F6 Rh1 in Im3̄m, No. 229 by HSE06 hybrid DFT → calculated least direct gap 3.10 eV
S2 Si1 in I4̄2d, No. 122 by HSE06 hybrid DFT → calculated least direct gap 2.72 eV